Simulation summary

Q: What does DFT-PBE give for W4S5Se3 (Cm) (Cm order with 40% unlike pairs) (remark: doubtful: it includes the strain energy of another functional's geometry)?
A: The relative energy taking the Cm atomic ordering with 35% unlike-species pairs as zero is -3.494 meV/atom.